Calculated properties

When Hf_Nb at the 1/2⟨111⟩ screw dislocation in Nb (Im3̄m) (b = 1/2⟨111⟩, line direction ⟨111⟩, defect spacing of 8.5 Å along the line) is calculated with DFT-PBEsol, the shortest interatomic distance to Hf in the bulk crystal is 2.88 Å and the q_Löwdin(Hf), bulk is -0.03 e.
We ran HSE06 on r2SCAN+rVV10 geometries on Ca/Hf co-substituted wurtzite GaN with cation-site fractions of 16.7% Ca and 16.7% Hf (film orientation (0001), biaxial strain -2%, one Ga₃₂Ca₈Hf₈N₄₈ SQS, switching path: uniform, via layered hexagonal) (remark: not checked against measurements) and found that its ferroelectric switching barrier is 417.4 meV per formula unit.
We ran RPBE on r2SCAN+rVV10 geometries on Li adatom on freestanding pristine 1H-WSe₂ monolayer, biaxially stretched by 2% (remark: the same calculation in r2SCAN+rVV10 missed its lab check) and found that its adsorption energy at the most stable site, relative to the isolated atom (positive = bound) is 0.98 eV and its transition-state energy relative to the isolated atom, for passage through the sheet is 1.69 eV.
When the reaction Al(CH3)* → Al* + CH3* on Al-terminated Al3Ti(110) precovered with 10.7 C per nm² (A = 1.4 nm²) is calculated with optB88-vdW//rev-vdW-DF2 (remark: the same calculation in rev-vdW-DF2 missed its lab check on clean surfaces' barriers; the layer has a lower arrangement that the search missed; the saddle has no imaginary mode on a rigid slab; the surface itself rearranges; may include a further rebuilding of the surface), the ΔE_TS relative to the clean surface (gas-phase reference for both) is -1.64 eV.
When the reaction NiCp(NO)* → Ni(Cp)* + NO* on Ni/Si-terminated NiSi(111) precovered with 1.9 (Cp) per nm² (1.54 nm² cell) is calculated with optB88-vdW//rev-vdW-DF2 (remark: the same calculation in rev-vdW-DF2 missed its lab check on clean surfaces' barriers; the clean surface's cell may differ in width), the ΔE_TS relative to the clean surface (gas-phase reference for both) is 0.20 eV.
When the band of the Al-O stretch of OH bonded to two Al and Hf (mixed with the Hf-O stretch of OH bonded to Hf; one mode per cell) at the reacting site after the step O-HfCl3* + H2O → O-HfCl2(OH)* + HCl (earlier: HfCl4 binds at O-H and loses Cl as HCl) on hydroxylated α-Al2O3(0001), with 15.3 bridging OH per nm² (1.4 nm² cell) is calculated with DFT-PBEsol (remark: not checked against measurements; the product may have lower forms; less sure, as it couples to atoms that were held), the out-of-plane IR intensity per cell is 5.2 km/mol.
When the gas-phase ion-pair formation e⁻ + Hf(NHtBu)(OMe)3 → Hf(OMe)3⁻ + NHtBu⁺ (rearranged) + e⁻ is calculated with B2GP-PLYP-D3(BJ)//ωB97X-D3(BJ) (remark: not checked against measurements), the thermochemical reaction threshold ΔE(0 K) is 8.93 eV.
When an interstitial oxygen atom paired with a substitutional phosphorus atom on the ruthenium site in Ru (P6₃/mmc) (96-atom host supercell, defects separated by 1.67 Å, no host atom adjacent to both, 4 ruthenium atoms next to the oxygen) is calculated with DFT-r2SCAN, the V_rel(pair) − ΣV_rel(isolated defects) is -3.4 Å3, the largest displacement among the host lattice atoms is 0.19 Å, the Bader charge on O is -1.27 e, the d_min(O-Ru) is 2.10 Å, the Bader charge on P is 0.55 e and the d_min(P-Ru) is 2.22 Å.